DFT results

Q: What does r2SCAN give for Zn₂HgMgTeSe₃ [Cc, #9]?
A: The hole mass (harmonic mean over directions) is 0.248 m_e and the energy relative to the Cm order with 67% unlike pairs is -2.772 meV/atom.

Q: What does r2SCAN+D3(BJ) give for La3InTe6 [R3m]?
A: The hole mass (harmonic mean over directions) is 1.030 m_e.

Task: estimate the PBEsol result for Na2AgCoCl6 [P-3m1].
Answer: hole mass (harmonic mean over directions) 2.489 m_e

Task: estimate the HSE06+D3 result for C8H19AlCl2N2 [P21] (remark: doubtful).
Answer: hole mass (harmonic mean over directions) 6.506 m_e